## TeSe2 (R-3m), 2D sheet, 5-layer slab
r²SCAN+D3(BJ) results
cleavage energy: 0.34 J/m²

## Ge2SSe (P21/c), sheet, 1 layer
rev-vdW-DF2 results
cleavage energy: 0.50 J/m²

## AlPSiS (P3m1), 2D sheet, 3-layer slab
r²SCAN+D3(BJ) results
cleavage energy: 0.35 J/m²

## FeOCl-type zirconium nitride chloride, 2D sheet, 3-layer slab
rVV10 results
cleavage energy: 0.28 J/m²

## HgCdTe2 (P21/c), 2D sheet, 2-layer slab
rVV10 results
cleavage energy: 0.45 J/m²

## Nb2TaHfS8 (C2/m), 2D sheet, 2-layer slab
rVV10 results
cleavage energy: 0.48 J/m²

## Cu2SnCl6 (R-3), sheet, 2 layers
HSE06+D3 results
cleavage energy: 0.19 J/m²

## Sn2HfS3Se3 (R3), 2D sheet, 1-layer
r²SCAN+D3(BJ)-ATM results
cleavage energy: 0.23 J/m²